Crystal; Symmetry; System; Method; Remark; Result
monoclinic HfO2; P21/c; N on O's site next to interstitial Li, charge -1, spin 1/2, on the O site with 4 Hf at a mean 2.20 Å, about C1 symmetry, nucleus: Hf with 7 O at 2.04 to 2.26 Å, 5.76 Å from the atom with the most spin; DFT-HSE06; this charge is never the stable one; "net spin on the atom (in its Voronoi cell) 0.014 electrons; net s spin on the atom (in its PAW sphere) 0.001 electrons; net d spin on the atom (in its PAW sphere) 0.013 electrons"
4H-SiC; P63mc; Be on Si's site next to Ti on Si's site, 4H polytype, charge -1, spin 1/2, on the hexagonal site of Si and the quasi-cubic site of Si, about C1 symmetry, nucleus: C with 3 Si at 1.86 Å, with the most spin; r²SCAN on HSE06 geometries; -; net spin on the atom (in its Voronoi cell) 0.535 electrons
α-quartz silica; P3221, #154; Hf-Al pair (HfSi–AlSi), charge 0, spin 1/2, about C1 symmetry, nucleus: Si with 4 O at 1.60 to 1.62 Å, 5.46 Å from the atom with the most spin; DD-PBE0 on HSE06 geometries; HSE06, which gave the structure, may spread the hole too far; net spin on the atom (in its Voronoi cell) 0.000 electrons
gallium phosphide; -; vacancy-O pair (VGa–OP), charge 0, spin 1, about C3v symmetry, nucleus: Ga with 4 P at 2.36 to 2.37 Å, 4.65 Å from the atom with the most spin, mean of 3 alike; PBEsol on HSE06 geometries; -; net spin on the atom (in its Voronoi cell) 0.000 electrons
monoclinic zirconium dioxide; -; Ru atom occupying a Zr lattice site (RuZr), charge +1, spin 3/2, about C1 symmetry, nucleus: Ru with 6 O at 1.87 to 2.06 Å, part of the defect and with the most spin; PBEsol on HSE06 geometries; -; net spin on the atom (in its Voronoi cell) 1.914 electrons
hafnon (hafnium silicate); -; Si-Al pair (SiHf–AlSi), charge 0, spin 1/2, about C1 symmetry, nucleus: Si with 6 O at 1.78 to 1.93 Å and 1 Si at 2.62 Å, part of the defect, 1.78 Å from the atom with the most spin; DFT-HSE06; a lower, rearranged state exists; "net spin on the atom (in its Voronoi cell) -0.008 electrons; net s spin on the atom (in its PAW sphere) -0.002 electrons; net p spin on the atom (in its PAW sphere) -0.005 electrons; net d spin on the atom (in its PAW sphere) -0.001 electrons"
silicon; -; Co-Zn pair (Co(i)–Zn(Si)), charge 0, spin 1/2, about Cs symmetry, nucleus: Co with 1 Zn at 2.40 Å and 9 Si at 2.46 to 2.84 Å, part of the defect and with the most spin; DFT-HSE06; "the ground state is unsure; may be spin-contaminated"; "net spin on the atom (in its Voronoi cell) 1.710 electrons; net s spin on the atom (in its PAW sphere) 0.011 electrons; net p spin on the atom (in its PAW sphere) 0.008 electrons; net d spin on the atom (in its PAW sphere) 1.701 electrons"
ordered Hf0.5Zr0.5O2; Pc, #7; Y-C pair (YZr–CO), polar orthorhombic phase, Hf and Zr in alternate (001) planes, charge 0, spin 1/2, on the O site with 2 Hf and 1 Zr at a mean 2.11 Å, about C1 symmetry, nucleus: Hf with 6 O at 2.09 to 2.38 Å and 1 C at 2.21 Å, 2.21 Å from the atom with the most spin; DFT-HSE06; this charge is never the stable one; "net spin on the atom (in its Voronoi cell) 0.064 electrons; net s spin on the atom (in its PAW sphere) 0.002 electrons; net p spin on the atom (in its PAW sphere) 0.005 electrons; net d spin on the atom (in its PAW sphere) 0.049 electrons"
hexagonal lanthana; -; Hf-F pair (HfLa–FO), charge -1, spin 1/2, on the O site with 6 La at a mean 2.73 Å, about C1 symmetry, nucleus: La with 7 O at 2.32 to 2.79 Å, 6.68 Å from the atom with the most spin; r²SCAN on HSE06 geometries; the cell is far too small for this state; net spin on the atom (in its Voronoi cell) 0.005 electrons
cubic diamond (carbon); -; Si-N pair (SiC–NC), charge 0, spin 1/2, about Cs symmetry, nucleus: Si with 1 N at 1.65 Å and 3 C at 1.73 to 1.74 Å, part of the defect, 2.7 Å from the atom with the most spin; DD-PBE0 on HSE06 geometries; -; net spin on the atom (in its Voronoi cell) 0.004 electrons
zincblende Si0.5Ge0.5; -; Mn atom occupying a Si lattice site (MnSi), an ordered alloy, charge +1, spin 1, about Td symmetry, nucleus: Mn with 4 Ge at 2.51 Å, part of the defect and with the most spin; r²SCAN on HSE06 geometries; may be spin-contaminated; net spin on the atom (in its Voronoi cell) 3.928 electrons
rutile SnO2; P42/mnm; Ag on Sn's site, charge -1, spin 1, about D2h symmetry, nucleus: Sn with 6 O at 2.02 to 2.08 Å, 3.72 Å from the atom with the most spin, mean of 4 alike; DFT-HSE06; -; "net spin on the atom (in its Voronoi cell) 0.002 electrons; net p spin on the atom (in its PAW sphere) 0.001 electrons; net d spin on the atom (in its PAW sphere) 0.002 electrons; net f spin on the atom (in its PAW sphere) 0.001 electrons"